First-principles data

r²SCAN+rVV10 run on 0.25 ML O(fcc)/Pt(111)-(2×2), Ru atom (in C9H9O3Ru; bonded to 7 C, and to Pt of the surface) of the adsorbed product of the step Ru(dmbd)(CO)3 → C9H9O3Ru* + H* (Ru(dmbd)(CO)3 dissociates at a C-H bond of one of the diene's methyls; dmbd = 2,3-dimethylbutadiene), adsorbate coverage of 0.94 per nm² (remark: the program warned about the relaxation's electronic state; the product may have lower forms) finished: min. Ru-C bond distance = 1.86 Å, longest Ru–C bond = 2.45 Å, r(Ru_ads–Pt_surf) = 2.86 Å, height above the topmost non-hydrogen atom of the adsorbate-free surface = 1.5 Å
r²SCAN+rVV10 run on non-crystalline HfO₂ carrying 6.7 fluorine atoms per nm² of surface, Ru atom (bonded to 10 C, and to Hf of the surface) of intact adsorbed RuCp2, adsorbate coverage of 0.84 per nm² (remark: one small patch, and a learned potential made the glass; the surface is metastable, as it has a lower form) finished: min. Ru-C bond distance = 2.17 Å, longest Ru–C bond = 2.21 Å, r(Ru_ads–Hf_surf) = 3.57 Å, height above the topmost non-hydrogen atom of the adsorbate-free surface = 0.0 Å